With TPSS, we obtain for ordered HfTa₀.₅Nb₀.₅N₂ (P-6m2) (P-6m2 ordered phase, 40% dissimilar pairs) a N(E) within ~0.4 eV of EF of 0.345 states/eV per atom.
Calculations on Pb2Ge5Si5 (P3m1) (+1.6% biaxial strain in the (0001) plane, other dimensions held) with DFT-PBE yield a N(E) within ~0.4 eV of EF of 0.102 states/eV per atom.
With rev-vdW-DF2, we obtain for GeSi₆C₇ (R3m) (external pressure of 1.5 GPa) a N(E) within ~0.4 eV of EF of 0.206 states/eV per atom.
Calculations on ordered TiSi₀.₅Ge₀.₅ (P2₁/m) (biaxial ε∥ = +1%, (001) plane) with r2SCAN+D3(BJ) yield a N(E) within ~0.4 eV of EF of 0.419 states/eV per atom.
With DFT (LDA), we obtain for Si₈C₇Ge (Pm) a N(E) within ~0.4 eV of EF of 0.081 states/eV per atom.
Calculations on TlIn (Fd-3m) with DFT-PBE yield a N(E) within ~0.4 eV of EF of 0.538 states/eV per atom and an energy relative to the R-3m ordering of 0.106 meV per atom.
Calculations on HfGeN2 (P4/mmm) with DFT-r2SCAN yield a N(E) within ~0.4 eV of EF of 0.266 states/eV per atom.
With DFT-PBEsol, we obtain for SiNb₂N₃ (P-3m1) (biaxial ε∥ = -1.2%, (0001) plane) a N(E) within ~0.4 eV of EF of 0.316 states/eV per atom.
Calculations on Nb₂CN (Pm) (biaxial ε∥ = -3%, (100) plane) with DFT (LDA) yield a N(E) within ~0.4 eV of EF of 0.377 states/eV per atom.
With TPSS, we obtain for Mg14AgSb (P-6m2) (+2% uniaxial strain along [0001], other dimensions held) a N(E) within ~0.4 eV of EF of 0.387 states/eV per atom.
Calculations on CuZnO₂ (P3m1) (+2.25% shear deformation between [1-100] and [0001]) with DFT-r2SCAN yield a N(E) within ~0.4 eV of EF of 0.683 states/eV per atom, a strain energy of 0.413 meV per atom and a shear stress of 0.508 GPa.
Calculations on Sn4WS2Se8 (P3m1) with rev-vdW-DF2 yield a N(E) within ~0.4 eV of EF of 0.253 states/eV per atom.
Calculations on InVC₂ (P3m1) (P3m1 ordered phase, 10% dissimilar pairs) with DFT-r2SCAN (remark: doubtful: a label or description may not fit the structure that was computed) yield a N(E) within ~0.4 eV of EF of 0.514 states/eV per atom.
Calculations on Zr₃NbTi₄Si₈ (Pmm2) with DFT-PBE yield a N(E) within ~0.4 eV of EF of 0.580 states/eV per atom.
With rSCAN, we obtain for TiRhCu₂Al₈ (P422) a N(E) within ~0.4 eV of EF of 0.452 states/eV per atom.
Calculations on GeYGa3Te7 (P3m1) with r2SCAN+rVV10 yield a N(E) within ~0.4 eV of EF of 0.314 states/eV per atom.